DFT results

Formula	Symmetry	Case	Functional	Remark	Result
La2AsSb	P4/mmm	-	LDA	without LO-TO splitting	maximum zone-center phonon frequency (no LO-TO splitting) 166 cm⁻¹
Ti3Cu4	I4/mmm, tetragonal	-	PBEsol	without LO-TO splitting	maximum zone-center phonon frequency (no LO-TO splitting) 322 cm⁻¹
SnSi3	Cm, monoclinic	-	PET-MAD-S 1.6 (machine-learned potential)	without LO-TO splitting	maximum zone-center phonon frequency (no LO-TO splitting) 485 cm⁻¹
InB4N5	Imm2, orthorhombic	under 1.5 GPa pressure	r2SCAN	-	lowest zone-centre optic mode frequency (negative when imaginary) 161.4 cm⁻¹; directionally averaged lattice thermal conductivity κL at 300 K 60.16 W/(m K); mean phonon thermal conductivity κph at 300 K, excluding phonon-isotope scattering 63.55 W/(m K)
WAlO4	C2/m	-1% biaxial strain in the (001) plane	HSE06	-	theoretical electronic band gap 2.4 eV
HfAuGa	F-43m, cubic	biaxial ε∥ = +3%, (001) plane	HSE06	-	theoretical minimum vertical band gap 1.068 eV
Nb5V3Au4	P1, triclinic	-	r2SCAN	-	average distance from Nb to its 10 nearest neighbors 2.825 Å
ScAgSSe	Cm, monoclinic	biaxial ε∥ = -1%, (010) plane	PBEsol on HSE06 bands + SOC	-	electron mobility averaged over all directions at 300 K 61.15 cm²/(V s); electron mobility at 300 K averaged over directions in the strained plane 53.75 cm²/(V s); mobility of electrons along the normal to the strained plane at T = 300 K 75.94 cm²/(V s); isotropically averaged hole mobility (T = 300 K) 124.1 cm²/(V s); μp (∥ strained plane, avg., 300 K) 85.32 cm²/(V s); μp normal to the strained plane at 300 K 201.6 cm²/(V s)
La3AuS6	P-1, triclinic	biaxial ε∥ = -2.4%, (001) plane	r2SCAN	-	lowest zone-centre optic mode frequency (negative when imaginary) 39.60 cm⁻¹
BiSO	I4/mmm	-	SOGGA	-	mean atomic volume 18 Å³ per atom
RuPtAl2	Pmmm, orthorhombic	-	LDA	-	E_form -0.9 eV per atom
Ti3NbRu	R3m, rhombohedral	-	PET-OMat-S (machine-learned potential)	-	Voigt–Reuss–Hill shear modulus 49.84 GPa; Hill-averaged Young's modulus 133.8 GPa; ω_max(Γ) of the simulation cell 235.1 cm⁻¹; ΔH_mix relative to Ti4Ru (R-3m) and Nb4Ru (R-3m) -2.864 meV per atom; VRH Poisson's ratio 0.343; longitudinal sound velocity vl (polycrystalline) 5.500 km/s
ThTlInF6	P-6, hexagonal	-	SevenNet-l3i5 (machine-learned potential)	doubtful: the cell and its end members may not have kept one structure	ΔH_mix relative to ThTl2F6 (P-62m) and ThIn2F6 (P-62m) -2.313 meV per atom
HgCd3S2Se2	R3m, rhombohedral	-	r2SCAN+rVV10	doubtful: it includes the strain energy of another functional's geometry	E_form -0.6 eV per atom
AgCd2AlTe4	I-42m, tetragonal	-	r2SCAN	-	low-frequency dielectric constant 10
MgPd5As	P4/mmm, tetragonal	-	HSE06	-	E_form -0.7 eV per atom